With DFT (PBEsol), we obtain for RbAgCdSe2 [I-4m2] a bulk modulus B$_{0}$ of 28 GPa.

Calculations on Ba$_{2}$O$_{8}$Sn$_{3}$ [C2/m] with DFT (PBEsol) yield a bulk modulus B$_{0}$ of 103 GPa.

Calculations on FeRuSi [Cmcm] with PET-OMat-S (machine-learned potential) yield a bulk modulus B$_{0}$ of 181 GPa.

With PET-MAD-S 1.6 (machine-learned potential), we obtain for ordered Ga$_{0.4}$Al$_{0.6}$P$_{0.2}$As$_{0.8}$ [Imm2] a bulk modulus B$_{0}$ of 69 GPa.